DFT results

DD-RSH-CAM, as a correction to r2SCAN+rVV10 predicts that the wurtz-stannite Ag2CdGeS4 (010) surface has an E_vac − E_VBM (DD-RSH-CAM) of 6.43 eV and an EA (DD-RSH-CAM) of 4.05 eV.
DD-RSH-CAM, as a correction to r2SCAN+rVV10 predicts that the (011) surface of ZnSO4·H2O (C2/c) has an E_vac − E_VBM (DD-RSH-CAM) of 10.90 eV and an EA (DD-RSH-CAM) of 1.37 eV.
DD-RSH-CAM, as a correction to r2SCAN gives the tetragonal B2C2Ca (100) surface (#140) (remark: about 2.6 eV more on a face of like energy) an E_vac − E_VBM (DD-RSH-CAM) of 3.48 eV and an EA (DD-RSH-CAM) of 2.52 eV.
DD-RSH-CAM, as a correction to r2SCAN predicts that the orthorhombic AlN2Sc (110) surface (#26) has an E_vac − E_VBM (DD-RSH-CAM) of 5.43 eV and an EA (DD-RSH-CAM) of 0.73 eV.
DD-RSH-CAM, as a correction to r2SCAN+rVV10 predicts that the tetragonal BrFSn (100) surface (#129) (atoms: as cut) has an E_vac − E_VBM (DD-RSH-CAM) of 6.65 eV and an EA (DD-RSH-CAM) of 3.41 eV.
DD-RSH-CAM, as a correction to r2SCAN gives the trigonal Ca4O9Ta2 (0001) surface (#165) an E_vac − E_VBM (DD-RSH-CAM) of 5.62 eV and an EA (DD-RSH-CAM) of -2.37 eV.
DD-RSH-CAM, as a correction to r2SCAN+rVV10 gives the (010) surface of Ca3Ga2N4 (C2/c) an E_vac − E_VBM (DD-RSH-CAM) of 4.21 eV and an EA (DD-RSH-CAM) of 0.62 eV.
DD-RSH-CAM, as a correction to r2SCAN gives the alpha-BiO4Ta (010) surface an E_vac − E_VBM (DD-RSH-CAM) of 6.39 eV and an EA (DD-RSH-CAM) of 1.17 eV.